First-principles data

Formula; Space group; Case; Theory; Remark; Result
NiRuZn2; P4/mmm; -; r²SCAN; -; "density of states within about 0.2 eV of the Fermi level 0.938 states/eV per atom; mean Fermi velocity 3.151 10⁵ m/s"
AgO2Y2; I4/mmm; -; GGA-PBEsol; -; "density of states within about 0.2 eV of the Fermi level 0.199 states/eV per atom; shear modulus (Hill average) 35.84 GPa; Young's modulus (Hill average) 94.08 GPa; elastic constant C11 152.9 GPa; elastic constant C12 72.85 GPa; elastic constant C13 46.87 GPa"
L12 Pd3Ti; Pm-3m; +1.5% biaxial strain in the (111) plane, other dimensions held; HSE; doubtful: the average over energy may be far from the value at the Fermi level itself, and can even change the other way; density of states within about 0.2 eV of the Fermi level 0.326 states/eV per atom
Ag2ScZn3; P6/mmm; on the lattice of ScPd2Zn3; vdW-DF-C09; -; density of states within about 0.2 eV of the Fermi level 0.436 states/eV per atom
Cd3GeN; Pm-3m; -; WC; -; density of states within about 0.2 eV of the Fermi level 0.475 states/eV per atom
Al3Sc2Zn; R-3m; -; rSCAN; -; density of states within about 0.2 eV of the Fermi level 0.674 states/eV per atom
Ni3Sc5; P4/mmm; -; vdW-DF3-opt2; -; density of states within about 0.2 eV of the Fermi level 1.076 states/eV per atom
Ge3SiTiW; Amm2; -; GGA-PBEsol; -; "density of states within about 0.2 eV of the Fermi level 0.375 states/eV per atom; shear modulus (Hill average) 129.8 GPa; Young's modulus (Hill average) 308.6 GPa; Drude plasma energy (mean over directions) 4.914 eV; resistivity times mean free path, ρλ (mean over directions) 13.37 10⁻¹⁶ Ω m²; Poisson's ratio (Hill average) 0.188"
GeSi7; R3; on the lattice of SnSi7; r²SCAN; -; density of states within about 0.2 eV of the Fermi level 0.050 states/eV per atom
HfIr7; Fm-3m; -; GGA-PBEsol; -; "density of states within about 0.2 eV of the Fermi level 0.732 states/eV per atom; shear modulus (Hill average) 204.0 GPa; Young's modulus (Hill average) 511.1 GPa; elastic constant C11 550.8 GPa; elastic constant C12 241.1 GPa; elastic constant C44 245.4 GPa"
AlTaTi; P4/nmm; -; HSE; -; density of states within about 0.2 eV of the Fermi level 0.739 states/eV per atom
AsMo; Cmcm; -; HSE12; -; "density of states within about 0.2 eV of the Fermi level 0.695 states/eV per atom; mean Fermi velocity 4.930 10⁵ m/s"
AgGa2W; P4/mmm; -; r²SCAN; -; "density of states within about 0.2 eV of the Fermi level 0.369 states/eV per atom; Drude plasma energy (mean over directions) 6.231 eV; Drude plasma energy (in the basal plane) 6.477 eV; Drude plasma energy (along c) 5.706 eV; resistivity times mean free path, ρλ (mean over directions) 10.22 10⁻¹⁶ Ω m²; resistivity times mean free path, ρλ (in the basal plane) 9.204 10⁻¹⁶ Ω m²"
AlNi6Zr; P4/mmm; -; GGA-PBEsol; -; "density of states within about 0.2 eV of the Fermi level 0.751 states/eV per atom; shear modulus (Hill average) 88.96 GPa; Young's modulus (Hill average) 232.1 GPa; elastic constant C11 279.7 GPa; elastic constant C12 148.9 GPa; elastic constant C13 165.7 GPa"
AgAl3Ti2; Cmmm; +1.5% biaxial strain in the (010) plane, other dimensions held; AM05; -; density of states within about 0.2 eV of the Fermi level 0.524 states/eV per atom
CuHfPd2; P4/mmm; -; LDA (VWN); -; "density of states within about 0.2 eV of the Fermi level 0.920 states/eV per atom; mean Fermi velocity 2.599 10⁵ m/s"
Al2GaN2P; I-4m2; -; LDA; -; density of states within about 0.2 eV of the Fermi level 0.072 states/eV per atom
CNZr2; Pmma; -; GGA-PBEsol; -; density of states within about 0.2 eV of the Fermi level 0.381 states/eV per atom
In5N4P; R3m; -; r2SCAN+SOC; -; density of states within about 0.2 eV of the Fermi level 0.064 states/eV per atom
Cr2MnTa; F-43m; -1.2% biaxial strain in the (111) plane; LDA; -; "density of states within about 0.2 eV of the Fermi level 0.705 states/eV per atom; mean Fermi velocity 2.320 10⁵ m/s"
Mg4O5Ta; I4/m; -; rSCAN; -; density of states within about 0.2 eV of the Fermi level 0.509 states/eV per atom
Mg2ScPd3; P4/mmm; -; optB88-vdW; -; density of states within about 0.2 eV of the Fermi level 0.459 states/eV per atom
BaGeNi; P4/nmm; on the lattice of CaNiGe; WC; -; density of states within about 0.2 eV of the Fermi level 0.830 states/eV per atom
AlNbTi; P63/mmc; -; OFR2; -; density of states within about 0.2 eV of the Fermi level 0.445 states/eV per atom
Ge3LaRu; I4mm; -; BEEF-vdW; -; density of states within about 0.2 eV of the Fermi level 0.424 states/eV per atom
C2SbTi4Zn; P-6m2; -; BLYP; -; density of states within about 0.2 eV of the Fermi level 0.553 states/eV per atom
PtAg; R-3m; on the lattice of PtPd; r²SCAN; -; "density of states within about 0.2 eV of the Fermi level 0.350 states/eV per atom; mean Fermi velocity 9.294 10⁵ m/s"
Ta2RuRh; Fm-3m; -; GGA-PBEsol; -; "density of states within about 0.2 eV of the Fermi level 1.470 states/eV per atom; mean Fermi velocity 3.298 10⁵ m/s"
Ti3Ge4Si2; C222; -; r²SCAN; -; density of states within about 0.2 eV of the Fermi level 0.413 states/eV per atom
LaAg2Ga2; I4/mmm; -; LDA; -; density of states within about 0.2 eV of the Fermi level 0.563 states/eV per atom
Hg4STe3; C2/m; on the lattice of Sn4STe3; HSE; -; density of states within about 0.2 eV of the Fermi level 0.284 states/eV per atom
Al3NiY3Zn2; P-62m; -; r2SCAN+rVV10; -; density of states within about 0.2 eV of the Fermi level 0.601 states/eV per atom